compound; space group; case; method; remark; work function [eV]
Nb₄SiBi₂; -; thin (100)-oriented layer, ~10 Å thick, indexed on the ordered crystal's axes, outermost Nb replaced by V; HSE06; doubtful; 4.64
PdNiSb; F4̄3m; (1 1 0) surface, film thickness 6.2 Å; r2SCAN+rVV10; -; 4.77
MnB; Cmcm; (100) surface, 4.4 Å film; HSE06; -; 3.80
Ba₂Al; P6̄2m; (101̄0) surface, film thickness 22.7 Å; GGA-PBEsol; -; 2.09
HfTaW₂Si₂; Fmm2; (1 1 0) surface, film thickness 4.4 Å; HSE06; -; 4.03
Ba₂MgSn₆; P3̄m1; (101̄0) surface, film thickness 18.0 Å; MVS; -; 2.85
Y₆GaSn₂; P6̄2m; (101̄0) surface, film thickness 21.3 Å; r²SCAN; -; 2.95
Ag₉Cu; P4/m; (1 1 0) surface, film thickness 18.0 Å; HISS; -; 3.92
Ta₂AuAl; P4mm; (1 1 0) surface, film thickness 10.1 Å; r2SCAN+SOC; -; 4.50
Sr₂PtZn; P2₁/m; (1 0 0) surface, film thickness 11.5 Å; GGA-PBEsol; -; 3.07
MgZr₃Rh₄; R3̄m; (112̄0) surface, film thickness 9.1 Å; HSE03; -; 4.11
Sr₂CaMg₃; -; thin (110)-oriented layer, ~9 Å thick, indexed on the ordered crystal's axes; HSE06; -; 2.96